DFT results

r²SCAN with HSE06 band edges gives substitutional Ga on the Si site in alpha-quartz SiO2 [P3_221] (remark: further charges may be stable) a transition level above valence band (0/-1) of 2.59 eV and a transition level below conduction band (0/-1) of 5.19 eV.
HSE predicts that substitutional Cl on the S site in MgBe2S3 [Cc] (Wyckoff position 4a (0.35, 0.4, 0.09)) (remark: further charges may be stable) has a transition level above valence band (+1/0) of 3.74 eV, a transition level below conduction band (+1/0) of 0.38 eV, a transition level above valence band (0/-1) of 4.05 eV and a transition level below conduction band (0/-1) of 0.06 eV.
r²SCAN+rVV10 gives the (10-2) surface of C4H4N4O2Zn [P21/c] (ending in H over O) an outer atoms move out from slab middle (H) of -0.06 Å.
HSE predicts that the (010) surface of Ca3CrN3 [Cmcm] (ending in Ca over Ca2N3, from the bulk band edges) (remark: The ionisation energy lies outside the usual range, so it may be wrong) has an ionization potential of 2.3 eV.
r²SCAN predicts that NiCu3(110) surface [Pm-3m] (terminated by 2 Cu over NiCu) has a work function of 4.6 eV.
r²SCAN+rVV10 gives FeNb2S4 [P-3m1] a net moment of 0.0 μB per atom.
r²SCAN+rVV10 gives Ag2HgGeSe4 [I-42m] a volume of 26 Å³ per atom.
HSE predicts that the (11-20) surface of Na6CoS4 [P63mc] (ending in Na (out of NaS) over S (out of NaS), Na, Na2CoS2, Na, NaS, NaS and Na, from the bulk band edges) has an ionization potential of 4.1 eV.